Simulation summary

r2SCAN+SOC predicts that Ti3NiS6 (space group P-31c, #163) has a density of states within about 0.4 eV of the Fermi energy of 0.445 states/eV per atom. r2SCAN predicts that Sc replacing Hf in HfRhCuAl (space group F-43m, #216) (substitution level 1/8) has a density of states within about 0.4 eV of the Fermi energy of 0.531 states/eV per atom. PBEsol predicts that Ir2CuO6 (space group P42/mnm, #136) has a density of states within about 0.4 eV of the Fermi energy of 0.671 states/eV per atom. r2SCAN predicts that Nb2WRuO8 (space group Cmmm, #65) has a density of states within about 0.4 eV of the Fermi energy of 0.292 states/eV per atom. PBEsol predicts that B replacing S in Sc4SbS2 (space group P21/m, #11) (substitution level 1/8) has a density of states within about 0.4 eV of the Fermi energy of 0.596 states/eV per atom. BEEF-vdW predicts that As replacing Ge in Fe6AlGe (space group P4/mmm, #123) (substitution level 1/4) has a density of states within about 0.4 eV of the Fermi energy of 0.687 states/eV per atom, a spin polarization P close to the Fermi level of -46.78 %, a total magnetization of the cell of 54.03 μ_B and a max. atomic spin moment m_s of 2.334 μ_B. r2SCAN+rVV10 gives a neutral missing Nb atom in NbRu2Fe (space group P4/mmm, #123) (32-atom host supercell) a density of states within about 0.4 eV of the Fermi energy of 0.471 states/eV per atom, a spin polarization P close to the Fermi level of 10.79 %, a total magnetization of the cell of 35.82 μ_B and a max. atomic spin moment m_s of 3.450 μ_B. vdW-DF3-opt2 predicts that Ti3Ru2Cu (space group P4/mmm) has a density of states within about 0.4 eV of the Fermi energy of 0.690 states/eV per atom. vdW-DF-cx predicts that Hf2Ti2Al3 (space group Cmmm) has a density of states within about 0.4 eV of the Fermi energy of 0.611 states/eV per atom. SG4 predicts that Ba6Au3Cu9Zn2As10 (space group C2, #5) (dopants on nearby sites) has a density of states within about 0.4 eV of the Fermi energy of 0.317 states/eV per atom. PBEsol gives a neutral missing Pd atom (site 2 of 2) in Pd6InSb (space group P4/mmm, #123) (32-atom host supercell) a density of states within about 0.4 eV of the Fermi energy of 0.436 states/eV per atom. PBEsol gives neutral Ca on the Al site in CaMg8Al4 (space group C2/m, #12) (26-atom host supercell) a density of states within about 0.4 eV of the Fermi energy of 0.427 states/eV per atom.